{"compound": "TaNb₂Te₆", "space_group": "C2/m, monoclinic", "method": "r2SCAN+rVV10", "calculated density [g/cc]": 7.85, "energy above the convex hull of competing phases [meV/atom]": 10, "crystal binding energy relative to isolated atoms [eV per atom]": 4.60, "total DOS at the Fermi energy [per eV per atom]": 0.35}
{"compound": "Cs₂Ti₄O₉", "space_group": "C2/m, monoclinic", "method": "r2SCAN meta-GGA", "calculated density [g/cc]": 4.43, "energy above the convex hull of competing phases [meV/atom]": -16, "crystal binding energy relative to isolated atoms [eV per atom]": 6.13}
{"compound": "scheelite-type YVO4", "space_group": "I41/a", "method": "r2SCAN meta-GGA", "calculated density [g/cc]": 4.78, "energy above the convex hull of competing phases [meV/atom]": 24, "crystal binding energy relative to isolated atoms [eV per atom]": 6.63, "expt.": "YVO4 (zircon, I41/amd): density 4.23 g/cm³ (single crystal)"}
{"compound": "Ti4VO8", "space_group": "P1", "method": "r2SCAN+U", "calculated density [g/cc]": 4.12, "energy above the convex hull of competing phases [meV/atom]": 152}
{"compound": "LiLaSb", "space_group": "P4/nmm, tetragonal", "method": "r2SCAN+rVV10", "calculated density [g/cc]": 5.70, "energy above the convex hull of competing phases [meV/atom]": -2, "crystal binding energy relative to isolated atoms [eV per atom]": 3.96, "total DOS at the Fermi energy [per eV per atom]": 0.42}
{"compound": "Lu₂Ni₂Pb", "space_group": "Cmmm, orthorhombic", "method": "r2SCAN meta-GGA", "calculated density [g/cc]": 11.40, "energy above the convex hull of competing phases [meV/atom]": -19, "crystal binding energy relative to isolated atoms [eV per atom]": 4.65, "total DOS at the Fermi energy [per eV per atom]": 0.54}
{"compound": "Hf₂TcOs", "space_group": "Fm3̄m, cubic", "method": "r2SCAN meta-GGA", "calculated density [g/cc]": 15.69, "energy above the convex hull of competing phases [meV/atom]": -13, "crystal binding energy relative to isolated atoms [eV per atom]": 7.45, "total DOS at the Fermi energy [per eV per atom]": 0.71}
{"compound": "SrGa₂O(BO₃)₂", "space_group": "R3̄c, rhombohedral", "method": "r2SCAN+rVV10", "calculated density [g/cc]": 3.43, "energy above the convex hull of competing phases [meV/atom]": 82, "crystal binding energy relative to isolated atoms [eV per atom]": 5.93}
{"compound": "body-centered cubic Ag", "system": "no spin", "method": "r2SCAN meta-GGA", "calculated density [g/cc]": 10.29, "crystal binding energy relative to isolated atoms [eV per atom]": 2.84, "total DOS at the Fermi energy [per eV per atom]": 0.271, "expt.": "Ag (cubic, Fm-3m): density 10.49 g/cm³; Ag (fcc, Fm-3m): cohesive energy 3 eV per atom"}
{"compound": "Y₂Sc₄O₉", "space_group": "P3̄c1, trigonal", "method": "r2SCAN meta-GGA", "calculated density [g/cc]": 4.42, "energy above the convex hull of competing phases [meV/atom]": 59, "crystal binding energy relative to isolated atoms [eV per atom]": 7.13}
{"compound": "TaS", "space_group": "P6̄m2, hexagonal", "method": "r2SCAN+rVV10", "calculated density [g/cc]": 11.62, "energy above the convex hull of competing phases [meV/atom]": 215, "crystal binding energy relative to isolated atoms [eV per atom]": 6.56, "total DOS at the Fermi energy [per eV per atom]": 0.58, "expt.": "TaS (phase not stated): density 9.2 g/cm³"}
{"compound": "Rh₂TaGa", "space_group": "I4/mmm, tetragonal", "method": "r2SCAN meta-GGA", "calculated density [g/cc]": 12.92, "energy above the convex hull of competing phases [meV/atom]": -47, "crystal binding energy relative to isolated atoms [eV per atom]": 6.14, "total DOS at the Fermi energy [per eV per atom]": 0.28}